DFT results

1. Zn6P3BrCl2 (P31m, #157): PBE+D3(BJ) E_form -0.42 eV atom⁻¹
2. HfTiN (Pmn21, #31): PW91 mean atomic volume 14.1 A^3/atom
3. alpha-silicon nitride (P31c, #159), Al-on-Si substitution (site 2 of 2), substituted fraction x = 1/12: PBE lattice constant a 7.880 Å, lattice parameter c 5.654 Å, average of the 4 shortest interatomic distances from the doping site 1.844 Å, volumetric strain based on volume per atom 1.729 %
4. ordered Si0.5Ge0.5 (P3m1, #156), neutral Si monovacancy (site 3 of 4), periodic cell with 32 atoms: PBEsol average outward displacement of the defect's nearest neighbors -0.262 Å, largest displacement of a host atom 0.455 Å
5. TaWSi4 (Cmmm, #65), (010) facet, 12.0-Å-thick slab: optB86b-vdW N(E) within ~0.2 eV of EF 0.427 states/eV per atom
6. ordered Sn0.625Ge0.375 (P-43m, #215), P-on-Ge substitution, substituted fraction x = 1/12: PET-OMAD-S (machine-learned potential) ΔE_sub 0.09 eV
7. PdAu2 (Cmcm, #63), (001) facet, 8.2-Å-thick slab: PBE mean nearest-neighbour distance 2.843 Å, film thickness (nucleus to nucleus) 6.153 Å, shortest interatomic distance 2.828 Å
8. AlBNP (P3m1, #156), neutral B-on-P antisite, -1% biaxial epitaxial strain on (0001) (ordered-phase indexing), 36-atom simulation cell: PBE+D3 (remark: doubtful) net magnetic moment of the simulation cell (spin only) 0.057 Bohr magnetons
9. ZnSe, (11-20) film, about 8 Å thick, with Te for the outermost Se: HSE06 calculated band gap 3.10 eV
10. Fe3Au5 (P2/m, #10): PBEsol (remark: doubtful: it includes the strain energy of another functional's geometry) E_form 0.23 eV atom⁻¹
11. Ga5AlN6 (P31m), (10-10) surface, 4.8 Å film: r²SCAN E_vac − E_VBM 5.79 eV
12. ordered Si1.5Ge0.5C (C2, #5): SevenNet-0 (machine-learned potential) (remark: without LO-TO splitting) ω_max(Γ) 734 cm⁻¹
13. Ta2Se3S2 (C2/m, #12): vdW-DF-cx E_form -0.83 eV atom⁻¹
14. ordered MoSSe0.75Te0.25 (P3m1, #156), neutral Mo monovacancy (site 3 of 4), periodic cell with 36 atoms: LDA max. atomic spin moment ms 0.000 Bohr magnetons
15. ordered CdS0.6Se0.4 (R3m, #160), Sb-on-Se substitution (site 1 of 2), Sb doping level: 16.7%: LDA calculated gap between the highest occupied and lowest unoccupied levels 0.000 eV
16. PdNiGeSi (P21/m, #11), (010) facet, 5.1-Å-thick slab: LDA (remark: doubtful: it includes the strain energy of another functional's geometry) γ_surf 1.75 J/m2
17. ZrNb3C2N2 (P3m1, #156), (11-20) facet, 4.6-Å-thick slab: PBEsol γ_surf 3.16 J/m2
18. WRuIr2O8 (Cmmm, #65), neutral O monovacancy (next to 1 Ir, 1 Ru and 1 W), periodic cell with 24 atoms: revTPSS N(E) within ~0.4 eV of EF 0.339 states/eV per atom
19. alpha-aluminum, neutral interstitial H atom, 27-atom simulation cell, with respect to the elemental phases: PBE+D3(BJ) (remark: doubtful: it includes the strain energy of another functional's geometry) E_f 0.68 eV
20. Sn3GeSSe7 (Pm), sheet, 1 layer: PBE+D3(BJ) mean nearest-neighbour distance 2.629 Å, separation of the outermost nuclei along the surface normal 3.334 Å, lattice constant a 3.755 Å, lattice parameter b 12.97 Å
21. TiVFe2 (P4/mmm, #123), Sc-on-Ti substitution, 25% Sc doping, +1% biaxial strain in the (001) plane: PBEsol net magnetic moment of the simulation cell (spin only) 2.057 Bohr magnetons, max. atomic spin moment ms 0.450 Bohr magnetons
22. galena (PbS) (Fm-3m), (001) surface, 11.8 Å film: LAK EA 2.67 eV; vs experimental value: PbS (Fm-3m): electron affinity 4.6 eV (300 K)
23. ordered In0.5Ga0.5Se (R3m, #160): LDA (remark: doubtful: the gap is so narrow that the bands may be crossed or inverted) calculated direct band gap 0.127 eV
24. double perovskite Ba2LiReO6 (Fm-3m): PBE direction-averaged optical dielectric constant 4.717, isotropically averaged refractive index n(λ → ∞) 2.172, birefringence (ne − no) 0.000